Simulation summary

Crystal  Space group  System  Functional  Result
Zr2VTe6  C2/m, #12  2D form, thickness 1 layer  rVV10  total magnetic moment per atom 0.2 μB per atom
VO  P4/nmm, #129  -  WC  mean density of states in a window of roughly ±0.2 eV centred on EF 0.738 states/eV per atom; avg. Fermi velocity vF 3.501 10⁵ m/s
FeIr3Zn2(010) surface  Cmmm, #65  12.7 Å thin film  DFT-PBEsol  total magnetic moment per atom 0.6 μB per atom
SnGeSi  Imma  (010) surface, 8.4 Å film, hydrogen-capped  DFT-r2SCAN  electron affinity χ 3.7 eV